We ran HSE06 on 3C-SiC (F-43m) and found that its isotropic on-site force constant of C is 26.1 eV/Å².